Simulation summary

compound, symmetry, system, functional, remark, result
InNbS3, P21/m, -, MS0, -, electronic DOS in a window of about ±0.2 eV centered on the Fermi energy 0.195 states/eV per atom
Ru2Al3, "I4/mmm, #139", uniaxial strain ∥ [100]: +0.75%, WC, "doubtful: the average over energy may be far from the value at the Fermi level itself, and can even change the other way", electronic DOS in a window of about ±0.2 eV centered on the Fermi energy 0.259 states/eV per atom
Ta3Cr2, "I4/mmm, #139", -, HSE06 hybrid DFT, -, electronic DOS in a window of about ±0.2 eV centered on the Fermi energy 0.832 states/eV per atom
BaPbBi2, "Cmcm, #63", constrained to the BaSnBi2 lattice, r2SCAN meta-GGA, doubtful, electronic DOS in a window of about ±0.2 eV centered on the Fermi energy 0.395 states/eV per atom
Lu2C, "R-3m, #166", -, HSE06 hybrid DFT, -, electronic DOS in a window of about ±0.2 eV centered on the Fermi energy 0.295 states/eV per atom; average band velocity magnitude at EF 2.127 10⁵ m/s; Hill shear modulus 50.39 GPa; E_Hill 124.6 GPa; stiffness matrix element C11 199.6 GPa; stiffness matrix element C12 45.24 GPa
CuIn2Bi, "R3m, #160", -, GGA-PBEsol, -, electronic DOS in a window of about ±0.2 eV centered on the Fermi energy 0.439 states/eV per atom; average band velocity magnitude at EF 9.147 10⁵ m/s
Mo2Al3, "I4/mmm, #139", -, TM, -, electronic DOS in a window of about ±0.2 eV centered on the Fermi energy 0.528 states/eV per atom
TaNbVN3, "P3m1, #156", -, r2SCAN meta-GGA, -, electronic DOS in a window of about ±0.2 eV centered on the Fermi energy 0.082 states/eV per atom
L12 PtNi3, "Pm-3m, #221", "(111) biaxial strain, ε = +1%", DFT-LDA, -, electronic DOS in a window of about ±0.2 eV centered on the Fermi energy 1.668 states/eV per atom; average band velocity magnitude at EF 2.514 10⁵ m/s; spin polarization P close to the Fermi level -57.74 %; largest local magnetic moment (spin contribution) 0.647 μ_B; strain energy 3.061 meV atom⁻¹; average of the two in-plane principal stresses (tension taken as positive) 4.363 GPa
CaTiIrAl, "P4/nmm, #129", -, SCAN+rVV10, "doubtful: the average over energy may be far from the value at the Fermi level itself, and can even change the other way", electronic DOS in a window of about ±0.2 eV centered on the Fermi energy 0.280 states/eV per atom
Hf2TiW3C2, "P3m1, #156", "(0001) biaxial strain, ε∥ = +2.25%, ε⊥ = 0", r2SCAN meta-GGA, -, electronic DOS in a window of about ±0.2 eV centered on the Fermi energy 0.893 states/eV per atom; strain energy 20.81 meV atom⁻¹; average of the two in-plane principal stresses (tension taken as positive) 9.682 GPa
NbW2Ge2Si4, "Fmm2, #42", uniaxial strain ∥ [010]: -0.75%, HSE06 hybrid DFT, -, electronic DOS in a window of about ±0.2 eV centered on the Fermi energy 0.239 states/eV per atom
Hf2FeIr3, "Cmmm, #65", uniaxial strain ∥ [001]: +1.5%, N12, -, electronic DOS in a window of about ±0.2 eV centered on the Fermi energy 0.769 states/eV per atom; spin polarization P close to the Fermi level -30.97 %; largest local magnetic moment (spin contribution) 1.713 μ_B; strain energy 1.674 meV atom⁻¹; uniaxial tensile stress (negative in compression) 2.326 GPa
Zn6Sn, "R-3m, #166", -, GGA-PBEsol, -, electronic DOS in a window of about ±0.2 eV centered on the Fermi energy 0.293 states/eV per atom
Re2MoTe6, P-6m2, -, DFT-LDA, -, electronic DOS in a window of about ±0.2 eV centered on the Fermi energy 0.767 states/eV per atom
Sr4PdCuZn2, "P-6m2, #187", constrained to the Ba4PdCuZn2 lattice, rVV10, -, electronic DOS in a window of about ±0.2 eV centered on the Fermi energy 0.732 states/eV per atom; Hill shear modulus 5.58 GPa; E_Hill 14.04 GPa; stiffness matrix element C11 31.60 GPa; stiffness matrix element C12 14.12 GPa; stiffness matrix element C13 1.09 GPa